At the r2SCAN+rVV10 level, P63/mmc Hf(0001) on Pnma GdScO3(110) (remark: this method failed a lab check: work of separation) shows a work of separation of 2.50 J/m². At the r2SCAN+rVV10 level, LaZn5(11-21) (P6/mmm)/BAsO4(100) (I-4) (remark: this method failed a lab check: work of separation) shows a work of separation of 1.43 J/m².